Computed values

Crystal  Symmetry  Case  Theory  Remark  Result
Ag16Hg8Ge7IrS32  P1, no. 1  -  r2SCAN meta-GGA  -  cell volume per atom 23.1 Å3/atom
Bi2CdTiO6  R3, no. 146  -  the study of doping limits (r2SCAN, against HSE06's band edges)  -  E_CBM − E_pin for n-type doping 1.59 eV; p-type dopability limit above the valence band edge 1.45 eV
defect chalcopyrite HgGa2S4  -  (101) facet  r2SCAN+rVV10  -  surface energy σ 0.59 J m⁻²
RbHCl2  I4/mcm, no. 140  -  G0W0@r2SCAN  -  computed QP gap at the G0W0 level 8.69 eV
Mn2Pt5Al  P4/mmm  -  r2SCAN meta-GGA  -  cell volume per atom 14.8 Å3/atom
Bi3InTe6  R3m, no. 160  -  HSE06 with spin-orbit coupling  -  Eg(HSE06) − Eg(HSE06+SOC) 0.49 eV
Ga2Ge2O7  C2/c  -  r2SCAN meta-GGA  -  formation energy -1.91 eV atom⁻¹
Li3BS3  Pnma, no. 62  -  HSE06 hybrid DFT  -  formation energy -1.14 eV atom⁻¹
Fe8Ga  I4/mmm, no. 139  -  r2SCAN+rVV10  -  density ρ 8.07 g/cm^3; decomposition energy ΔEd (compound minus competing phases) 18 meV atom⁻¹; E_coh 4.76 eV atom⁻¹; density of states at the Fermi level 0.54 per eV per atom
Zn2Fe3CrO8  R-3m, no. 166  (11-23) facet  r2SCAN+U  -  surface energy σ 1.60 J m⁻²
Cu2MgSnS4  I-42m  (001) surface  the study of adsorption in HSE06 (starting from r2SCAN+rVV10's structures)  -  HSE06 adsorption energy of H 1.05 eV
Mn2Pd4AlSn  P4/mmm, no. 123  -  r2SCAN meta-GGA  -  cell volume per atom 15.4 Å3/atom
Ta4Nb3Pt  P4/mmm, no. 123  -  r2SCAN meta-GGA  -  total magnetic moment per atom 0.00 Bohr magnetons per atom
Bi2SbTe3  P-3m1  (0001) surface  r2SCAN+D4  -  E_vac − EF 4.46 eV
pyrite-type GeN2  -  (210) facet  r2SCAN+rVV10  -  surface energy σ 2.94 J m⁻²
Zr4NbC4  I4/m  -  r2SCAN meta-GGA  the magnetic order is undecided  maximum on-site magnetic moment 0.13 Bohr magnetons; unsigned degree of spin polarisation at EF 5 %; energy of the lowest non-ferromagnetic order relative to the ferromagnetic state 3 meV per magnetic atom